| Crystal | Symmetry | Case | Theory | Remark | Result |
|---|---|---|---|---|---|
| C2Ge2Si3Zr | Amm2 | - | DFT (PBE) | doubtful: it includes the strain energy of another functional's geometry | energy of formation 0.2 eV/atom |
| InGa3Te4 (indium gallium telluride) | P3m1 | ε_[1-100] = -1%, uniaxial | PBE+D3(BJ) | - | mean transverse strain 0.230 % |
| PbSrZr2O6 (lead strontium zirconium oxide) | P4/mmm | - | DFT (PBEsol) | - | energy of formation -2.9 eV/atom |
| In5Sb4As | R3m | - | PBE+D3(BJ) | - | volume 34 Å³/atom |